First-principles data

When an yttrium dopant on a titanium site (YTi) in rock-salt TiN (1 out of 16) is calculated with r2SCAN, the density of states within about 0.4 eV of the Fermi energy is 0.385 states/eV per atom.

We ran SOGGA on the (110) face of tetragonal Al1 Bi1 Ni2 Ti2 (space group I-42d, No. 122) (8.3 Å thick) and found that its work function φ is 4.05 eV.

We ran HSE12s on a neutral S vacancy in Sc2TeS (space group P63/mmc) (32-atom cell) and found that its density of states within about 0.4 eV of the Fermi energy is 0.415 states/eV per atom.

We ran HSE06 on orthorhombic Ge3 O8 V1 (space group Immm, No. 71) and found that its largest local magnetic moment (spin contribution) is 1.004 μ_B and its median optical excitation energy is 10.59 eV.

We ran r2SCAN-L on a neutral palladium antisite on the tungsten site (PdW) in tetragonal Mg1 Pd6 W1 (space group P4/mmm, No. 123) (32-atom supercell) and found that its density of states within about 0.4 eV of the Fermi energy is 0.645 states/eV per atom.

We ran PBEsol on tetragonal Cu4 Mn1 Se4 (space group I-42m, No. 121) and found that its heat of formation is -0.21 eV atom⁻¹.

When a (001) film of Pt6Cu5Sb (about 12 Å thick (on the ordered crystal's own axes), with Ni for the outermost Cu) is calculated with PBEsol, the mean nearest-neighbour (NN) spacing is 2.563 Å, the thickness t measured between outermost atomic centres is 9.735 Å and the first-neighbor distance from a substitutional site to the film's host atoms is 2.510 Å.

We ran PBEsol on a neutral Ni-on-Ti antisite in Ti2Ni9Zn (space group P4/mmm) (48-atom cell) (remark: doubtful) and found that its density of states within about 0.4 eV of the Fermi energy is 0.976 states/eV per atom, its total spin magnetic moment of the cell is 6.88 μ_B and its largest local magnetic moment (spin contribution) is 0.749 μ_B.

When the (110) face of monoclinic Sc4 Se1 Te4 (space group C2/m, No. 12) (15.1 Å thick) is calculated with r2SCAN+SOC, the density of states within about 0.2 eV of the Fermi energy is 0.510 states/eV per atom.

When tetragonal Cr1 F3 O1 (space group P41, No. 76) is calculated with r2SCAN+rVV10, the largest local magnetic moment (spin contribution) is 0.929 μ_B.

When the (101) surface of Nb4ZnSi (space group P4/mcc) (5.9 Å film) is calculated with r2SCAN+SOC (remark: doubtful: it includes the strain energy of another functional's geometry), the specific surface energy is 2.43 J/m^2.

We ran r2SCAN on the (110) face of tetragonal Co3 Ga4 Mn1 (space group P4/mmm, No. 123) (7.9 Å thick) and found that its work function φ is 4.60 eV.